Computed values

Ga2CS (space group R3m)
functional: GLLB-SC
hole mass (harmonic mean over directions): 0.287 m_e

BaSrTi2O6 (BST50) (space group R3m), Sb substituting for Ti (Sb_Ti) (site 1 of 2), 1 of 6 replaced
functional: PBEsol
computed widest gap near the Fermi level: 2.198 eV
computed gap between filled and empty levels: 0.000 eV
experimental value: Ba0.5Sr0.5TiO3 (alloy, Pm-3m): optical gap 3.05 eV (film, spin-coated at 5500 rpm on Si, annealed at 850 C, Tauc plot from reflectance)

Hg2Zn3S4Se (space group R3m), (11-20) surface, 5.9 Å film
functional: PBE
ionization potential: 5.97 eV

monoclinic InGaO3(100), film 12.7 angstroms in thickness
functional: PBEsol
electron affinity: 4.96 eV